Compound, Space group, System, Method, Remark, Top optical phonon [cm⁻¹]
InGa2As3, I-4m2, +1.6% biaxial strain in the (001) plane, CHGNet 0.3.0 (machine-learned potential), without LO-TO splitting, 181
Al2PSb, R3m, at 1 GPa, MACE-MPA-0 (machine-learned potential), without LO-TO splitting, 416